single Au atom adsorbed on Ni(111) | RPBE | closest Ni separation at the diffusion saddle point (lowest-barrier hop): 2.51 Å | height above the topmost atom of the clean surface at the saddle point of the lowest-barrier hop: 2.11 Å | q_Bader at the saddle point of the easiest hop: -0.27 e | abs(μ_spin) on the adatom (Hirshfeld, easiest-hop saddle): 0.06 μB